[WC] (11-20) rhombohedral SnGe₄STe₄ surface in R3m, #160, 4.2 Å thick layer: ionization potential (IP) = 4.64 eV
[LDA] (0001) rhombohedral ScInO₃ surface in R-3, #148, 14.4 Å thick layer: ionization potential (IP) = 6.56 eV
[LDA] (100) orthorhombic InAl₂P₂As surface in Imm2, #44, 8.0 Å thick layer: ionization potential (IP) = 5.71 eV
[r2SCAN] (010) monoclinic Cd₄S₂SeTe surface in Cm, #8, 8.6 Å thick layer: ionization potential (IP) = 5.96 eV